Crystal & Symmetry & Method & Formation energy from the elements [eV/atom] & observed \\
\hline
rhombohedral AuNbTaC & R-3m, rhombohedral & r2SCAN & -0.50 & - \\
L21 GaNbFe$_2$ & - & r2SCAN+rVV10 & -0.15 & - \\
tetrahedrite-type Cu$_{12}$Sb$_4$Se$_{13}$ & - & r2SCAN & -0.20 & - \\
IrSbP & Pbca & r2SCAN+rVV10 & -0.64 & - \\
NaAlSe2 & I4/mcm & r2SCAN & -1.21 & - \\
monoclinic Al$_3$Be$_2$Mg$_2$Cu$_2$LiS$_{10}$ & P2$_1$, monoclinic & r2SCAN & -1.24 & - \\
orthorhombic Hf$_3$Ca$_2$S$_8$ & Pbam, orthorhombic & r2SCAN & -1.99 & - \\
Sr3Ag5 & R-3m & r2SCAN+rVV10 & -0.22 & - \\
V6CoSi & Pm-3 & r2SCAN & -0.30 & - \\
cubic Pd$_{17}$Sr$_7$ & P-43m, cubic & r2SCAN & -0.59 & - \\
Ta2O5 & Pmmn & r2SCAN & -3.08 & Ta2O5 (phase not stated): formation enthalpy = -2050 kJ/mol, or -3.04 eV/atom (293 K) \\
triclinic In$_8$Ag$_8$SbTe$_7$S$_7$At & P1, triclinic & HSEsol & -0.38 & - \\